First-principles data

| compound | functional | remark | ΔH_rxn at 298 K [kJ mol⁻¹] |
|---|---|---|---|
| gas-phase reaction Ta(NEt2)5 → TaH(NEt2)4 + EtN=CHMe | r2SCAN-D4//PBE0-D3(BJ) | not checked against measurements | 120.7 |